According to HSE06, Cd2HgZnS4 (Cm) has a mean distance from the S site to its 4 nearest neighbours of 2.504 Å.